| formula | symmetry | case | theory | remark | result |
|---|---|---|---|---|---|
| clean W(110) surface | - | surface W atom (bonded to H and 10 W, and to C and Si of the adsorbate; 0.1 Å above the adsorbate-free surface's top heavy atom; one of 2 alike) beside the adsorbed product of the step SiMe3(NMe2) → SiMe3* + NMe2*, surface concentration Γ = 0.88 nm⁻² | r2SCAN on r2SCAN+rVV10 geometries | the product may have lower forms | initial-state Bader charge of W (no core hole) 0.11 e; final-state Bader charge of W, including the core-hole charge -0.48 e |
| appearance of O⁺ from gaseous Mo(O)H<sub>2</sub> under electron impact (co-products: MoH<sub>2</sub> + 2 e⁻) | - | - | CCSD(T)//ωB97X-D3(BJ) | not checked against measurements; some of this molecule's thresholds have a large triples correction | E<sub>th</sub> (thermochemical, 0 K) 20.07 eV |
| the reaction CH3I* → CH3* + I* on Ni-terminated δ-Ni2Si(100) (axes b < a < c) | - | - | rev-vdW-DF2 | not checked against measurements | reaction energy relative to isolated adsorbed species, without coadsorbate interactions -1.22 eV |
| amorphous InGaZnO4 of low density (4.75 g/cm³) | - | O atom (bonded to 1 In and 3 Zn; 3.31 Å from the defect) at an O vacancy (charge 0; the missing O was bonded to 3 In; nearest metals In at 1.7 Å, In at 1.9 Å, In at 2.0 Å, Zn at 3.1 Å and Zn at 3.4 Å) | r²SCAN | not checked against measurements; a learned potential made the glass; with the core hole its sign may differ | initial-state chemical shift of the O 1s binding energy from its mean in the defect-free film 0.40 eV; initial-state O 1s core-level binding energy shift relative to the same atom in the defect-free structure 0.00 eV |
| reaction MoH2Cp2* + H* → MoHCp2* + H2* on Mo(110) precovered with 11.4 H per nm² | - | simulation cell of 1.75 nm² in the surface plane | rev-vdW-DF2 | the barrier may be far too high, as the path may not begin at the reactant's lowest pose | d<sub>TS</sub>(Mo-H), breaking bond 2.28 angstrom; transition-state H–H distance for the bond being formed 0.78 angstrom; imaginary frequency of the transition state (magnitude, rigid slab) 499 1/cm; net QTAIM charge on the adsorbate in the transition state -0.61 e; ΔZPE‡ (forward) -0.01 eV |
| near-interface Si dangling bond with three O neighbours in SiO<sub>2</sub> on the polar 4H-SiC surfaces | - | 4.6 Å into the amorphous SiO2 from interface 1, the Si face, (0001), of 4H-SiC against SiO2, total charge 0, reaction: Si-Cl + H2O → Si-OH + HCl | r²SCAN | one path at one site in one model; an end point may not be fully relaxed; the path dips below its end; the products have a lower arrangement; not checked against measurements | reaction energy 0.07 eV |
| α-Al2O3 | R-3c | Ga on Al's site, in its lowest form at each charge | HSE | the supercell may bias an open shell's anisotropy; not checked against measurements | dE_f/dε_∥ ((001) biaxial strain, tension positive, charge state +1, E<sub>F</sub> = E<sub>VBM</sub>) -56 meV/%; strain derivative of the defect formation energy for uniaxial stress along [100] (tensile strain positive), charge state +1, E<sub>F</sub> at the VBM, minimum over defect orientations -26 meV/%; strain coefficient of the formation energy (tension positive) for uniaxial loading along [100] with free lateral relaxation, most positive over orientations, charge +1, Fermi level at E<sub>V</sub> -16 meV/% |
| freestanding (-111)-oriented monoclinic ZrO<sub>2</sub> (P21/c) thin film with a thickness of 3 cation layers | - | without adsorbed species | r2SCAN+rVV10 | not checked against measurements | separation of cation layers 1 and 2 (layer 1 outermost, mean of the two faces) 3.178 angstrom |